Q: What does r2SCAN+rVV10 with HSE06 band edges give for interstitial Ti in orthorhombic Sb2Se3 [Pnma] (remark: a lower state may be missing; a charge may not be stable; such peaks were too low in GaN)?
A: The emission peak if radiative (hole capture at charge +3) is 0.52 eV.